[PBEsol+DMFT] CaFePN (P4/nmm): largest screened d-shell local moment in the paramagnetic phase = 0.156 Bohr magnetons, maximum instantaneous local moment of a d shell = 1.612 Bohr magnetons, quasiparticle mass enhancement 1/Z = 1.272
[DFT-PBEsol] NaFeO6I (P312): net spin moment = 0.22 μB per atom